First-principles data

When MnCo2Al4 [R-3m] is calculated with r2SCAN meta-GGA, the V/N is 13 A^3/atom.
When PrAu9Zn3 [C2/m] is calculated with r2SCAN meta-GGA, the V/N is 18 A^3/atom.